DFT results

formula; space group; system; theory; remark; formation enthalpy [eV]
MnCo3Ga2; #164; neutral missing Co atom (next to 4 Ga and 4 Mn), relative to the pure elements, supercell of 36 atoms; PBEsol; -; 1.04
MgCdZnSe3; P3m1; neutral Zn vacancy, 54-atom cell, from the pure elements; r²SCAN+D3(BJ)-ATM; doubtful: it includes the strain energy of another functional's geometry; 3.82